Computed values

Q: What does HSE06 give for CaTiN₂O₈ (C2/m, monoclinic)?
A: The mean distance between the nitrogen site and the 4 closest atoms is 1.357 Å.

Q: What does r2SCAN give for CsTaN₂O₈ (C2/m, monoclinic)?
A: The mean distance between the nitrogen site and the 4 closest atoms is 1.384 Å.

Q: What does HSE06 give for In₃Ga₃AsN₅ (Pm, monoclinic)?
A: The mean distance between the nitrogen site and the 4 closest atoms is 2.083 Å.

Q: What does HSE06 give for Mg₂Ge₂NSb₃ (C2, monoclinic)?
A: The mean distance between the nitrogen site and the 4 closest atoms is 2.001 Å.

Task: estimate the PBEsol result for FeNO₄ (C2, monoclinic).
Answer: mean distance between the nitrogen site and the 4 closest atoms 1.374 Å

Q: What does r2SCAN give for Al5Ga3N4As4 (Cm)?
A: The mean distance between the nitrogen site and the 4 closest atoms is 1.980 Å.

Task: estimate the r2SCAN result for InGa₄N₄Sb (Cm, monoclinic).
Answer: mean distance between the nitrogen site and the 4 closest atoms 2.048 Å

Q: What does r2SCAN give for Al₅GaPN₂Sb₃ (Cm, monoclinic)?
A: The mean distance between the nitrogen site and the 4 closest atoms is 2.073 Å.